At the a collision-limit estimate on r2SCAN-D4//PBE0-D3(BJ) level, the gas-phase reaction TeH(NEtMe) → TeH + NEtMe (remark: not checked against measurements; spin-orbit coupling is treated only roughly) shows a log10 of an upper bound on the high-pressure rate constant in s⁻¹ at 200 °C of 2.3, a log10 of an upper bound on the high-pressure rate constant in s⁻¹ at 300 °C of 5.0 and a log10 of an upper bound on the high-pressure rate constant in s⁻¹ at 400 °C of 6.9.
At the r2SCAN+rVV10 level, a vacuum-separated Hf0.5Zr0.5O2 (011) slab containing 8 cation planes and constructed from the non-centrosymmetric orthorhombic structure (space group Pca2_1) (polar axis [001], Hf planes alternating with Zr planes, NH-for-O substitution at a coverage of 3 per 37 Å² on each surface) (remark: not checked against measurements) shows a ΔE_bulk of the parent phase relative to the m-phase (P21/c) of 38.7 meV per cation.
According to GGA-PBEsol, Al2O3 in R-3c (corundum-type structure, in compression along [2-1-10], other stresses relaxed) (remark: not checked against measurements) has an ideal compressive strength σc (first local maximum in true stress) of 41.7 GPa and an engineering compression strain ε_peak corresponding to the peak stress of 13 %.
According to HSE06 on r2SCAN+rVV10 geometries, rutile TiO2 with 1 La_Ti and 1 Li_i per 8-f.u. cell (lowest-energy config. found, stress σ = 0, s.g. P1) (remark: not checked against measurements; the rutile cell is partly reconstructed) has a calculated band gap of 4.36 eV.
According to HSE06 ΔSCF on r2SCAN geometries, a hydroxyl's O at an O vacancy holding two H (charge +2) in amorphous phase of InGaZnO4 (3 K/ps quench) (remark: a learned potential made the glass; some sites include a lasting rearrangement of the glass) has a 1-sigma scatter of the oxygen 1s core-electron binding energy shift (ΔCEBE) across 7 sites of 0.50 eV.
According to ωB97M-V/SMD//B3LYP-D4, the first Si-N cleavage intermediate (silicon nitride cluster model Si(NH2)3-NH2, etching species H2PO4⁻, aqueous) (3 further explicit waters, etchant at 1 mol/L, associative path; at this point: adduct) has a Si-N Wiberg bond order (bond to the leaving group) of 0.72, an intrinsic atomic orbital (IAO) charge on the Si center of 1.72 e, an IAO charge q(N) of the leaving atom of -1.00 e and a Wiberg bond order (WBO) of the new silicon–oxygen bond of 0.54.
At the HSE06 on r2SCAN geometries level, Mg-substituted InAs (F-43m, 3.12% Mg occupancy on the In site, 5.6×10²⁰ cm⁻³) (regular array of uncharged dopant atoms, r2SCAN+rVV10-optimized cell of the undoped host, spin-orbit effects omitted) (remark: not checked against measurements) shows a valence band maximum minus Fermi energy for the pristine crystal with an equal number of holes in the rigid-band picture of 0.190 eV and a g(EF) of the undoped host in the rigid-band model at equal hole concentration of 4.5e+21 per eV per cm³.
According to DFT-LDA, NbOI2-type monolayer NbOI2 (at +2% biaxial strain, in a form with the cell's two metals shifted opposite ways, on the polar form's lattice) (remark: not checked against measurements) has an energy referenced to the polar configuration of 2.50 meV per 8-atom cell.
At the r2SCAN with HSE06 band edges level, Ag(i) in m-zirconium dioxide (dopant-favourable growth limit, μ_Ag − μ_Ag(elemental) = 0 eV) (remark: a lower state may be missing; an unsure finite-size correction; not checked against measurements) shows a formation energy at the VBM for charge state +3 of -1.79 eV.
At the ωB97X-D3(BJ) level, the bimolecular gas-phase insertion step SiCl2 + HfI4 → Hf(SiCl2I)I3 (remark: the bond is only partly broken in the product) shows a hafnium–iodine distance across the broken bond in the product of 2.83 Å, a Mayer bond order of the broken Hf-I bond in the product of 0.69, an interatomic distance R(Hf-Si) of the newly created bond in the product of 2.67 Å, a Mayer's bond order for the new hafnium-silicon bond in the reaction product of 0.67, an interatomic distance R(Si-I) of the newly created bond in the product of 2.62 Å and a Mayer's bond order for the new silicon-iodine bond in the reaction product of 0.74.
At the DFT-LDA level, polar orthorhombic HfO2 (space group 29) with a cation-site Sn fraction of 6.25% ((111) epitaxial film, +2% biaxial strain, alloy modeled by one Hf30Sn2O64 SQS) (remark: not checked against measurements) shows an average low-frequency dielectric constant at constant strain of 23.2, a static relative permittivity εr along the film normal at constant strain of 21.3, an average ion-clamped dielectric constant ε∞ of 5.14, an εa at fixed strain (static, long axis) of 19.7, a b-axis static k value at fixed strain of 25.5 and a κ along the polar axis c (static, fixed strain) of 24.4.
According to HSE, a regular Al-O bond near the interface of Al2O3 on As-terminated In0.5Ga0.5As(001) (1.0 Å into the amorphous Al2O3 from interface 1, the upper As-terminated (001) face of In0.5Ga0.5As against Al2O3, total charge 0, reaction: Al-O + H2O → Al-OH + H-O) (remark: one path at one site in one model; the bonds that change differ from those named; not checked against measurements) has a barrier height for the reverse reaction of 2.69 eV.
At the harmonic transition-state theory on optB88-vdW//rev-vdW-DF2 level, the reaction cyclo[C(CH)CHCHCHCH]* → cyclo[CCHCHCHCH]* + CH* on Ni-terminated δ-Ni2Si(100) (axes b < a < c) (remark: the same calculation in rev-vdW-DF2 missed its lab check on barriers) shows a base-10 logarithm of the forward reaction rate constant in s⁻¹ at 200 °C of -7.8, a base-10 logarithm of the forward reaction rate constant in s⁻¹ at 300 °C of -4.2, a base-10 logarithm of the forward reaction rate constant in s⁻¹ at 400 °C of -1.6 and a log10 of the reverse rate coefficient in s⁻¹ per surface site at 300 °C, for unit coverages of the reacting species of 4.1.
At the PBEsol (partly with r2SCAN force constants) + T-matrix and Boltzmann transport level, La(C) in 3C-silicon carbide in F-43m (defect charge +3, La in a relaxed off-site position, scattering by free carriers excluded) (remark: the same calculation in r2SCAN missed its lab check on dopants that give free carriers; the defect's scattering is probably a little low; may not be converged in the phonon mesh; from a small supercell, whose images affect the defect strongly) shows a critical defect concentration for a 10% drop in κL at room temperature of 1.3e+18 cm^-3 and a critical defect concentration for a 50% drop in κL at room temperature of 2.1e+19 cm^-3.
At the DFT-LDA level, tetragonal (P42/nmc) ZrO2 with Si on 18.8% of the cation sites (stress-free, one quasi-random Zr26Si6O64 cell) (remark: the same calculation in r2SCAN+rVV10 missed its lab check; the monoclinic phase is strongly distorted; a more distorted form of the stress-free monoclinic phase is lower; the tetragonal cell is distorted, and is tetragonal only on average) shows an energy relative to the m-phase of -52.5 meV per formula unit.
At the r²SCAN level, cobalt-doped ZrO2, antipolar orthorhombic phase (Pbca), 9.38% of cation sites doped, 4.69% of oxygen sites vacant as compensation (fully relaxed Zr29Co3O61 supercell, one special quasi-random structure) (remark: not checked against measurements) shows a total energy difference with respect to the polar Pca2_1 polymorph of -13.5 meV per formula unit.
According to r2SCAN ΔSCF on r2SCAN+rVV10 geometries, an N atom (in C6H15HfN2; bonded to 2 C and Hf) of the adsorbed product of the step O-Hf(NEtMe)3* → O-Hf(NEtMe)(NMeCHMe)* + HNEtMe (earlier: Hf(NEtMe)4 binds at O-H and loses NEtMe as HNEtMe) on low-cristobalite SiO2 (101) facet terminated by single silanols at 4.9/nm² (surface coverage 0.61 nm⁻²) (remark: not checked against measurements; the product may have lower forms) has a N 1s binding energy shift vs. N bound to 2 C and Hf in gaseous TEMAH of -0.26 eV, a nitrogen 1s chemical shift (initial-state part only) vs. N bonded to 2 C and Hf in gas-phase tetrakis(ethylmethylamino)hafnium of 0.27 eV and a final-state component of ΔBE(N 1s) vs. N bound to 2 C and Hf in Hf(NEtMe)4(g) of -0.53 eV.
At the r2SCAN+rVV10 level, the anatase polymorph of TiO2 with 1 Ga and 1 V incorporated substitutionally at Ti sites for every 8 formula units (stress-free P-42m cell, most stable atomic arrangement found) (remark: not checked against measurements) shows a smallest lattice constant of 3.750 Å, a length of the second-longest cell vector of 3.750 Å, a length of the longest cell axis of 9.567 Å, a volume per f.u. of 33.63 Å^3 and a largest deviation of an atom from its ideal position of 0.07 Å.
At the transition-state theory on rev-vdW-DF2//r2SCAN+rVV10 level, the etch step (*Si)(*SiH)SiF2 + H2O(g) → (*SiH)SiF2(OH) + *SiH (H2O breaking the Si-Si back bond; once the site has reacted with 1 HF) on Si(110), with one H on each top Si atom (1.25 nm² cell) (remark: r2SCAN+rVV10 missed its lab check on barriers; a higher saddle may lie on the way) shows a log base 10 of the number of barrier crossings per second per open site from the gas at 25 °C and 1 Torr of -9.0, a log base 10 of the number of barrier crossings per second per open site from the gas at 250 °C and 1 Torr of -4.3, a log base 10 of the number of barrier crossings per second per open site from the gas at 600 °C and 1 Torr of -1.7, a log10 k (k in s⁻¹, reaction from the adsorbed state, 25 °C) of -3.0 and a log10 k (k in s⁻¹, reaction from the adsorbed state, 250 °C) of 2.8.
According to r²SCAN, Cl substituting for Mo at the coincidence interface of tetragonal MoSi2(110) with N-terminated wurtzite AlN(000-1) (substituting for Mo 1.3 Å from the interface plane, one solute atom per 0.71 nm², matched at 4:9 surface cells, rotated by 0.1°, AlN strained by -2.8% and -3.1%) (remark: not checked against measurements; an idealized interface, with no sites tried inside the AlN) has an E_seg relative to a substitutional site in bulk MoSi2 (negative if bound) of -4.51 eV.
At the RPBE-D3//r2SCAN+rVV10 level, AlMe2Cl adsorbed on the bare Cu2O(111) surface (undissociated, 0.81 molecules/nm²) (remark: not checked against measurements; counts from the monomer, though the vapour can be largely dimers; the surface is metastable, as it has a lower form; at best metastable, as a reacted form is lower in r2SCAN+rVV10) shows an adsorption energy (negative if bound) of -2.50 eV.
At the PBEsol on r2SCAN+rVV10 geometries level, polar orthorhombic Pca2₁ HfO2 with Al on an Hf site paired with a vacant O site at the 180° domain wall on (010) (opposite sign of tetragonal distortion in the two domains, no polar-layer offset, local Pbca structure, defect of charge +1 at fractional coordinates (0, 0, 0) and (-0.25, -0.25, -0.25) of the paraelectric parent, 3-coordinated oxygen site, wall area 53 Å² per defect) (remark: not checked against measurements; the defect partly reverses its neighbours; the defect changes its form as the wall passes; uncorrected for its images' field, which can attract the wall) shows a magnitude of the energy change of the defect from one domain to the other of 0.180 eV.
According to a collision-limit estimate on CCSD(T)//PBE0-D3(BJ), the gas-phase reaction V(OMe)4 → V(OMe)3 + OMe (remark: not checked against measurements) has a log10 of an upper bound on the high-pressure rate constant in s⁻¹ at 200 °C of -19.8, a log10 of an upper bound on the high-pressure rate constant in s⁻¹ at 300 °C of -12.9 and a log10 of an upper bound on the high-pressure rate constant in s⁻¹ at 400 °C of -8.1.
At the r2SCAN on PBEsol geometries level, a random distribution of Cu on the Al sublattice of CuAl in C2/m (Al-site fraction 6%, overall site fraction 3.0/100) shows a rough proportion of the projected density of states (PDOS) at the Fermi energy due to aluminum of 24 % and a rough proportion of the projected density of states (PDOS) at the Fermi energy due to copper of 76 %.